First-principles data

Crystal  Symmetry  Case  Theory  Remark  Result
α-quartz silica  -  F$_{O}$-Ge$_{Si}$, charge 0, spin 1/2, about C1 symmetry, nucleus: O with 1 Si at 1.60 Å and 1 Ge at 1.75 Å, 1.75 Å from the atom with the most spin  DD-PBE0 on HSE06 geometries  -  isotropic ¹⁷O hyperfine coupling a -81.1 MHz; axial ¹⁷O hyperfine coupling b (A∥ = a + 2b) -17.2 MHz; quadrupole coupling eQVzz/h of ¹⁷O -6.30 MHz; net spin on the atom (in its Voronoi cell) 0.098 electrons
corundum (alumina)  -  P$_{Al}$, charge -3, spin 1/2, about C1 symmetry, nucleus: O with 3 Al at 1.82 to 1.87 Å and 1 P at 1.87 Å, 1.87 Å from the atom with the most spin  HSE06 hybrid DFT  this charge is never the stable one  isotropic ¹⁷O hyperfine coupling a -47.6 MHz; axial ¹⁷O hyperfine coupling b (A∥ = a + 2b) -11.2 MHz; quadrupole coupling eQVzz/h of ¹⁷O 1.53 MHz; field-gradient asymmetry η 0.83; net spin on the atom (in its Voronoi cell) 0.076 electrons; net s spin on the atom (in its PAW sphere) 0.005 electrons
m-hafnium oxide  -  O$_{i}$-O$_{i}$, charge +1, spin 1/2, about C1 symmetry, nucleus: O with 3 Hf at 2.07 to 2.13 Å and 1 O at 2.20 Å, 2.2 Å from the atom with the most spin  HSE06 hybrid DFT  -  isotropic ¹⁷O hyperfine coupling a -33.1 MHz; axial ¹⁷O hyperfine coupling b (A∥ = a + 2b) -30.5 MHz; quadrupole coupling eQVzz/h of ¹⁷O -1.68 MHz; field-gradient asymmetry η 0.74; net spin on the atom (in its Voronoi cell) 0.177 electrons; net s spin on the atom (in its PAW sphere) 0.005 electrons
IGZO (InGaZnO$_{4}$)  P2/m  Zn$_{Ga}$-H$_{i}$, Ga and Zn ordered in rows, charge +1, spin 1/2, about C1 symmetry, nucleus: O with 2 Ga at 1.90 to 2.14 Å and 2 Zn at 1.98 to 2.02 Å, 2.62 Å from the atom with the most spin  PBEsol on HSE06 geometries  -  isotropic ¹⁷O hyperfine coupling a -3.36 MHz; axial ¹⁷O hyperfine coupling b (A∥ = a + 2b) -8.80 MHz; quadrupole coupling eQVzz/h of ¹⁷O -2.07 MHz; net spin on the atom (in its Voronoi cell) 0.053 electrons
HZO (HfZrO$_{4}$)  Pc  Va$_{Zr}$, polar orthorhombic phase, Hf and Zr in alternate (001) planes, charge -1, spin 1/2, about C1 symmetry, nucleus: O with 2 Hf at 2.15 to 2.22 Å and 2 Zr at 2.16 to 2.32 Å, 2.48 Å from the atom with the most spin  DD-PBE0 on HSE06 geometries  the state is in doubt  isotropic ¹⁷O hyperfine coupling a -0.80 MHz; axial ¹⁷O hyperfine coupling b (A∥ = a + 2b) -4.08 MHz; quadrupole coupling eQVzz/h of ¹⁷O -1.11 MHz; net spin on the atom (in its Voronoi cell) 0.021 electrons
cubic yttrium oxide  -  N$_{O}$, charge 0, spin 1/2, about C1 symmetry, nucleus: O with 4 Y at 2.22 to 2.34 Å, 4.6 Å from the atom with the most spin  DD-PBE0 on HSE06 geometries  -  isotropic ¹⁷O hyperfine coupling a -6.42 MHz; axial ¹⁷O hyperfine coupling b (A∥ = a + 2b) -2.53 MHz; quadrupole coupling eQVzz/h of ¹⁷O -0.71 MHz; net spin on the atom (in its Voronoi cell) 0.014 electrons